DFT results

HSE06+rVV10 on r2SCAN+rVV10 geometries run on Ti adatom on a free-standing 1H-MoS2 monolayer with a nearest-neighbour S divacancy in the top layer (remark: not checked against measurements) finished: energy barrier for passing through the monolayer from its lowest-energy site = 3.25 eV
rev-vdW-DF2 on r2SCAN+rVV10 geometries run on one Rh atom on free-standing pristine monolayer 1T-PtSe2 (remark: not checked against measurements; may not be converged) finished: energy barrier for passing through the monolayer from its lowest-energy site = 1.44 eV
HSE06+rVV10 on r2SCAN+rVV10 geometries run on one Hf atom on an ideal, vacancy-free GaS ML membrane (freestanding) (remark: not checked against measurements; the highest hop lies on one face, not in the crossing; a lower state that displaces an atom of the sheet isn't counted) finished: energy barrier for passing through the monolayer from its lowest-energy site = 1.90 eV
rev-vdW-DF2 on r2SCAN+rVV10 geometries run on one V atom on a free-standing 1H-WSe2 sheet with an isolated W vacancy (remark: not checked against measurements; leaving the opening costs more) finished: energy barrier for passing through the monolayer from its lowest-energy site = 6.28 eV
RPBE on r2SCAN+rVV10 geometries run on single Co atom on free-standing graphene with a divacancy whose rim is decorated with one H on each of its 4 atoms (remark: not checked against measurements; assumes that the spin changes freely) finished: energy barrier for passing through the monolayer from its lowest-energy site = 1.37 eV
rev-vdW-DF2 run on one Ag atom on a free-standing 1H-TaS2 sheet with an isolated Ta vacancy (remark: not checked against measurements; leaving the opening costs more) finished: energy barrier for passing through the monolayer from its lowest-energy site = 0.99 eV
RPBE on r2SCAN+rVV10 geometries run on one Ru atom on a free-standing 1H-WSe2 sheet with an isolated W vacancy (remark: not checked against measurements; the saddle is unconfirmed; leaving the opening costs more) finished: energy barrier for passing through the monolayer from its lowest-energy site = 5.40 eV
rev-vdW-DF2 on r2SCAN+rVV10 geometries run on single W atom on free-standing graphene with a C monovacancy whose 3 edge atoms are substituted by N (remark: not checked against measurements; leaving the opening costs more; a lower state that displaces an atom of the sheet isn't counted) finished: energy barrier for passing through the monolayer from its lowest-energy site = 3.04 eV
r2SCAN+rVV10 run on one Ti atom on a free-standing 1H-MoTe2 sheet with an isolated Mo vacancy (remark: not checked against measurements; the top is a crossing of two electronic states; leaving the opening costs more) finished: energy barrier for passing through the monolayer from its lowest-energy site = 5.51 eV
rev-vdW-DF2 on r2SCAN+rVV10 geometries run on Nb single atom + 2 V_S2 (adjacent columns) in free-standing 1H-MoS2 monolayer (remark: not checked against measurements; leaving the opening costs more; a lower state that displaces an atom of the sheet isn't counted) finished: energy barrier for passing through the monolayer from its lowest-energy site = 2.19 eV
RPBE on r2SCAN+rVV10 geometries run on W adatom on a free-standing 1T-SnS2 monolayer containing a single top-layer S vacancy (remark: not checked against measurements; may not be converged) finished: energy barrier for passing through the monolayer from its lowest-energy site = 3.21 eV
RPBE on rev-vdW-DF2 geometries run on one Ir atom on free-standing monolayer 1H-TaS2 with O in place of one S of the upper face (remark: not checked against measurements) finished: energy barrier for passing through the monolayer from its lowest-energy site = 3.30 eV
RPBE on r2SCAN+rVV10 geometries run on one Zr atom on free-standing pristine hexagonal bilayer SiO2 (remark: not checked against measurements; assumes that the spin changes freely) finished: energy barrier for passing through the monolayer from its lowest-energy site = 2.85 eV
RPBE on r2SCAN+rVV10 geometries run on one Ir atom on free-standing pristine hexagonal bilayer SiO2 (remark: not checked against measurements; the top is a crossing of two electronic states; assumes that the spin changes freely) finished: energy barrier for passing through the monolayer from its lowest-energy site = 1.65 eV
r2SCAN+rVV10 on rev-vdW-DF2 geometries run on one Pd atom on a free-standing 1H-TaS2 sheet with an isolated Ta vacancy (remark: not checked against measurements; leaving the opening costs more; noisy, as this method makes the sheet falsely magnetic) finished: energy barrier for passing through the monolayer from its lowest-energy site = 2.46 eV
HSE06+rVV10 on r2SCAN+rVV10 geometries run on Re adatom on free-standing O-doped 1H-MoS2 monolayer (one upper-face S replaced by O) (remark: not checked against measurements) finished: energy barrier for passing through the monolayer from its lowest-energy site = 2.75 eV
rev-vdW-DF2 on r2SCAN+rVV10 geometries run on single Y atom on freestanding pristine hexagonal bilayer SiO2 (remark: not checked against measurements; the path didn't fully converge) finished: energy barrier for passing through the monolayer from its lowest-energy site = 2.26 eV
rev-vdW-DF2 on r2SCAN+rVV10 geometries run on one Li atom on free-standing monolayer h-BN with a 21.8° tilt boundary of pentagons and heptagons, with N-N bonds (remark: not checked against measurements) finished: energy barrier for passing through the monolayer from its lowest-energy site = 2.23 eV
RPBE on r2SCAN+rVV10 geometries run on one Ta atom on free-standing pristine monolayer 1H-WS2 (remark: not checked against measurements; assumes that the spin changes freely; a lower state that displaces an atom of the sheet isn't counted) finished: energy barrier for passing through the monolayer from its lowest-energy site = 2.93 eV
RPBE on r2SCAN+rVV10 geometries run on single Co atom on freestanding pristine hexagonal bilayer SiO2 (remark: not checked against measurements; this method shows no barrier at that structure) finished: energy barrier for passing through the monolayer from its lowest-energy site = -0.01 eV
RPBE on r2SCAN+rVV10 geometries run on one Ta atom on a free-standing 1H-MoTe2 sheet with an isolated Mo vacancy (remark: not checked against measurements; leaving the opening costs more) finished: energy barrier for passing through the monolayer from its lowest-energy site = 7.23 eV
rev-vdW-DF2 on r2SCAN+rVV10 geometries run on one Pt atom on an ideal, vacancy-free GaSe ML membrane (freestanding) (remark: not checked against measurements) finished: energy barrier for passing through the monolayer from its lowest-energy site = 1.91 eV
r2SCAN+rVV10 on rev-vdW-DF2 geometries run on single Mo atom on suspended single-layer 1H-TaS2 with one V_S in the top face (remark: not checked against measurements; noisy, as this method makes the sheet falsely magnetic) finished: energy barrier for passing through the monolayer from its lowest-energy site = 2.41 eV
r2SCAN+rVV10 run on Cr (single atom) / free-standing pristine 1L 1T-PtSe2 (remark: not checked against measurements; may not be converged; assumes that the spin changes freely) finished: energy barrier for passing through the monolayer from its lowest-energy site = 1.45 eV
r2SCAN+rVV10 run on isolated Mo atom on a suspended pristine 1H-WSe2 monolayer (remark: not checked against measurements; assumes that the spin changes freely; a lower state that displaces an atom of the sheet isn't counted) finished: energy barrier for passing through the monolayer from its lowest-energy site = 1.37 eV
rev-vdW-DF2 run on one Li atom on a free-standing 1H-TaS2 sheet with an isolated Ta vacancy (remark: not checked against measurements) finished: energy barrier for passing through the monolayer from its lowest-energy site = 0.61 eV
HSE06+rVV10 on r2SCAN+rVV10 geometries run on one Mo atom on free-standing pristine monolayer 1H-MoS2 (remark: not checked against measurements; the saddle is unconfirmed; assumes that the spin changes freely; a lower state that displaces an atom of the sheet isn't counted) finished: energy barrier for passing through the monolayer from its lowest-energy site = 2.15 eV
rev-vdW-DF2 on r2SCAN+rVV10 geometries run on single Hf atom on Se-deficient freestanding monolayer InSe, one Se atom removed from the top surface (remark: not checked against measurements; may not be converged; the atom pulls one of the sheet's from its place; the highest hop lies on one face, not in the crossing; a lower state that displaces an atom of the sheet isn't counted) finished: energy barrier for passing through the monolayer from its lowest-energy site = 1.34 eV
RPBE on r2SCAN+rVV10 geometries run on one Ga atom on free-standing pristine monolayer 1T-PtSe2 (remark: not checked against measurements) finished: energy barrier for passing through the monolayer from its lowest-energy site = 2.41 eV
r2SCAN+rVV10 run on Sc adatom on free-standing graphene with a tetravacancy (one C and its three nearest neighbours removed) (remark: not checked against measurements; leaving the opening costs more) finished: energy barrier for passing through the monolayer from its lowest-energy site = 1.15 eV
r2SCAN+rVV10 run on single Mo atom on free-standing ML 1T-ZrS2 with a top-bottom S vacancy pair at the shortest possible separation (remark: not checked against measurements; may not be converged; the empty opening is metastable; assumes that the spin changes freely) finished: energy barrier for passing through the monolayer from its lowest-energy site = 1.35 eV
r2SCAN+rVV10 run on one Na atom on a free-standing 1H-WSe2 sheet with an isolated W vacancy (remark: not checked against measurements; leaving the opening costs more) finished: energy barrier for passing through the monolayer from its lowest-energy site = 1.25 eV